VSnO4 (space group #65), start: r²SCAN
functional: spin-polarised G0W0@r²SCAN (with r²SCAN+U's spin-orbit coupling added)
spin–orbit-corrected G₀W₀(r²SCAN) bandgap: 1.43 eV
conduction band edge spin splitting (r2SCAN+G0W0 with SOC): 0.70 eV
E(lowest empty d) − E_CBM (G₀W₀/r²SCAN + SOC): 0.00 eV

V2TiO4 (space group #227), start: r²SCAN
functional: spin-polarised G0W0@r²SCAN (with PBEsol+U's spin-orbit coupling added)
spin–orbit-corrected G₀W₀(r²SCAN) bandgap: 1.38 eV
conduction band edge spin splitting (r2SCAN+G0W0 with SOC): 0.00 eV
E(lowest empty d) − E_CBM (G₀W₀/r²SCAN + SOC): 0.00 eV

calcite-type FeBO3 (space group R-3c), start: r²SCAN
functional: spin-polarised G0W0@r²SCAN (with PBEsol+U's spin-orbit coupling added)
spin–orbit-corrected G₀W₀(r²SCAN) bandgap: 3.26 eV
conduction band edge spin splitting (r2SCAN+G0W0 with SOC): 0.00 eV
E(lowest empty d) − E_CBM (G₀W₀/r²SCAN + SOC): 0.00 eV